{"compound": "Hf3Nb2Ga3", "space_group": "P63/mcm", "system": "(10-11) surface", "method": "r2SCAN", "workfunction [eV]": 3.73}
{"compound": "thallium yttrium telluride TlYTe2", "space_group": "#166", "method": "HSE06", "calculated min. direct gap [eV]": 1.92}
{"compound": "Hf-Rh-Au compound HfRhAu2", "space_group": "#59", "system": "(001) facet", "method": "RPBE", "ΔE_H (RPBE) [eV]": -0.21, "*CO adsorption energy ΔE from RPBE [eV]": -0.91, "RPBE ΔΔE_ads (H − CO) [eV]": 0.70}
{"compound": "Ca-Ac-Ni compound CaAcNi4", "space_group": "#186", "system": "(10-11) facet, nonmagnetic calculation", "method": "r2SCAN", "surface energy [J m-2]": 0.92}
{"compound": "thallium cadmium oxide Tl2Cd2O3", "space_group": "#12", "method": "r2SCAN+rVV10", "heat of formation [eV atom⁻¹]": -0.85}
{"compound": "Y2SiI", "space_group": "#164", "method": "r2SCAN", "calculated Eg [eV]": 0.00}
{"compound": "SnSe with Na impurities at 10^18.25 cm⁻³, grown at 700 °C under conditions corresponding to 1 on a scale from anion-poor (0) to anion-rich (1)", "method": "Our DFT code (r2SCAN)", "log₁₀ of the hole density in cm⁻³": 20.40, "compensating charge density (log10 of the value in cm⁻³)": 15.57, "log10 dopant solubility [cm^-3]": 20.67, "thermodynamic supersaturation [eV]": -0.574}
{"compound": "fourfold vacancy beside Si and Sr in ZrO2 at Δμ(O) = −3 eV", "method": "VASP (PBEsol, Makov-Payne)", "first-electron relaxation energy [eV]": 0.778, "optical ionization energy of the first trapped electron [eV]": 1.20, "effective U [eV]": -0.273}
{"compound": "zinc beryllium sulfide ZnBeS2", "space_group": "#122", "method": "r2SCAN", "magnetic moment per atom [μB/atom]": 0.00}
{"compound": "TaOI2(100) surface", "space_group": "#12", "method": "r2SCAN+rVV10", "surface energy [J m-2]": 0.13}
{"compound": "RbSrCl3", "space_group": "Pnma", "method": "HSE06", "calculated min. direct gap [eV]": 6.79}
{"compound": "iridium phosphide Ir3P2", "space_group": "#129", "method": "r2SCAN", "mean atomic volume [Å^3/atom]": 16.4}
{"compound": "hafnium gallium germanide Hf5GaGe3", "space_group": "#193", "method": "r2SCAN", "magnetic moment per atom [μB/atom]": 0.00}
{"compound": "K4Li2BiSb", "space_group": "Amm2", "method": "HSE06+D3", "mean atomic volume [Å^3/atom]": 33.3}
{"compound": "Cd2GeI6", "space_group": "#166", "method": "optB86b-vdW", "calculated min. direct gap [eV]": 2.18}
{"compound": "lanthanum cobalt germanide La2CoGe", "space_group": "#59", "method": "r2SCAN", "calculated Eg [eV]": 0.00}